Computed values

Formula	System	Method	Remark	Result
bare TiN(100)	reaction Co(CO)3(NO) → Co(CO)3* + NO*, 1.16 nm² cell	r²SCAN+rVV10	the saddle may be that of another motion	d_TS(Co–N) of the bond cleaved in the reaction 3.37 angstrom; lower bound on the imaginary frequency along the reaction coordinate at the transition state 47 cm⁻¹
amorphous HfO2 with 6.7 OH per 100 Å² of surface	reaction MoO2Cl2 → MoO2Cl* + Cl* at a full inhibitor layer of acetylacetone (enol) (bound by Hacac + OH* → C5H7O2* + H2O; 3.3 per nm²), less one molecule per cell,, 10 Pa gas pressure, 1.19 nm² cell	transition-state theory on ωB97M-V//r²SCAN+rVV10	not checked against measurements; from a constrained structure, not a true saddle; one patch of a glass that a learned potential made; the inhibitors move aside, over an unknown barrier; the top may be a constrained point on the way into the layer; the top of the way in, as none of the reaction's own was located; with estimated vibrations	decadic logarithm of the rate coefficient in s⁻¹ for reaction out of the adsorbed state at 400 °C 4.7
clean (111) surface of copper	reaction Ru(tmm)(CO)3 → Ru(tmm)(CO)2* + CO* (Ru(tmm)(CO)3 = tricarbonyl(trimethylenemethane)ruthenium) at a full inhibitor layer of 1-hexyne (bound by BuCCH → C6H9* + ½ H2; 6.1 per nm²), 10 Pa gas pressure, 1.48 nm² cell	transition-state theory on optB88-vdW//r²SCAN+rVV10	not checked against measurements; a surface atom is drawn up, over an unknown barrier; from a constrained structure, not a true saddle; its electronic state is in doubt; the final products' energy is unknown; with estimated vibrations	common logarithm of the net per-site reaction rate in s⁻¹ at 150 °C, competition from other reactions ignored -35.9; common logarithm of the net per-site reaction rate in s⁻¹ at 250 °C, competition from other reactions ignored -29.3; common logarithm of the net per-site reaction rate in s⁻¹ at 350 °C, competition from other reactions ignored -24.7
methylated amorphous SiO2 (a model of SiOCH), with 2.8 Si-CH3 and 1.4 OH per nm²	reaction OH* + Si(nBu)(OH)3 → C4H11O3Si* + H2O (Si(nBu)(OH)3 = butyltrihydroxysilane), 1.45 nm² cell, gas at 10 Pa	transition-state theory on r²SCAN+rVV10	this method missed its lab check on sticking probabilities; one patch of a glass that a learned potential made; the slab may have a lower form	common logarithm of the net per-site reaction rate in s⁻¹ at 150 °C, competition from other reactions ignored -7.8; common logarithm of the net per-site reaction rate in s⁻¹ at 250 °C, competition from other reactions ignored -7.0; common logarithm of the net per-site reaction rate in s⁻¹ at 350 °C, competition from other reactions ignored -6.5; common logarithm of the net per-site reaction rate in s⁻¹ at 450 °C, competition from other reactions ignored -6.1